{"compound": "germanium(IV) oxide", "space_group": "I4/m", "system": "vanadium replacing germanium, 8.33% V", "method": "HSE06", "computed gap between filled and empty levels [eV]": 3.216, "net spin moment of the cell [μB]": 1, "largest spin moment on one atom [μB]": 0.847}
{"compound": "CuAl2AsSe2", "space_group": "I-4m2", "system": "Bi substituting for Se, 1 in 10", "method": "HSE06", "computed gap between filled and empty levels [eV]": 0.761, "net spin moment of the cell [μB]": 1, "largest spin moment on one atom [μB]": 0.277}
{"compound": "InGa6P2As5", "space_group": "Imm2", "system": "neutral As vacancy (site 1 of 5), 28-atom cell", "method": "LDA", "computed gap between filled and empty levels [eV]": 0.000}
{"compound": "KCdCl3", "space_group": "Imma", "system": "S substituting for Cl (4-fold site), 1 in 18", "method": "r²SCAN", "computed gap between filled and empty levels [eV]": 1.090}
{"compound": "BaO6Cl2", "space_group": "Fdd2", "system": "F substituting for O (site 2 of 3), 1 in 24", "method": "DD-r2SCANH", "computed gap between filled and empty levels [eV]": 5.569, "net spin moment of the cell [μB]": 1, "largest spin moment on one atom [μB]": 0.255}
{"compound": "stannite AZTS", "method": "PBEsol+U", "computed gap between filled and empty levels [eV]": 0.144}
{"compound": "Ga4Al4N7P", "space_group": "Cm", "system": "neutral nitrogen monovacancy (site 4 of 7), 32-atom cell", "method": "PBEsol", "computed gap between filled and empty levels [eV]": 0.000}
{"compound": "Ga5Al2As6Sb", "space_group": "R3m", "system": "neutral interstitial antimony, 42-atom cell", "method": "HISS", "computed gap between filled and empty levels [eV]": 0.000}
{"compound": "titanium disulphide", "system": "tellurium replacing sulfur in a sheet, 1 in 24", "method": "PBEsol", "computed gap between filled and empty levels [eV]": 0.000}
{"compound": "Ga8Te4SeS3", "space_group": "Pm", "system": "neutral H interstitial, 32-atom cell", "method": "r2SCAN+D3(BJ)", "computed gap between filled and empty levels [eV]": 0.000}
{"compound": "Chevrel-phase Mo3Se4", "method": "CAM-B3LYP", "computed gap between filled and empty levels [eV]": 2.373}
{"compound": "In3AlP2Sb2", "space_group": "Cmm2", "method": "PBEsol", "computed gap between filled and empty levels [eV]": 0.109}